{"formula": "excess Ca atom in non-crystalline La2Si2O7", "case": "+2 charge state, Fermi level at the middle of the gap, averaged over supercells using the most stable site in each", "xc": "r2SCAN+rVV10 on r2SCAN geometries", "remark": "not checked against measurements; a learned potential made the glass", "solution energy referenced to bulk Ca [eV]": -4.72, "solution energy (atomic Ca reference) [eV]": -6.95}
{"formula": "H-terminated Si(111) except at the reaction site", "case": "reaction F* + H* → HF(g) (recombinative desorption) at two neighbouring top atoms (Ge-F and Ge-H), 1.15 nm² simulation cell", "xc": "transition-state theory on r2SCAN+rVV10", "remark": "this method missed its lab check on barriers; a state with two lone dangling bonds may have a lower, spin-polarized form; the products lie above the transition state", "log₁₀ of the first-order rate constant for barrier crossing at 400 °C, in s⁻¹": -0.3, "log₁₀ of the first-order rate constant for barrier crossing at 600 °C, in s⁻¹": 2.8, "log₁₀ of the first-order rate constant for barrier crossing at 800 °C, in s⁻¹": 4.7, "log₁₀ of the first-order rate constant for barrier crossing at 1000 °C, in s⁻¹": 6.1}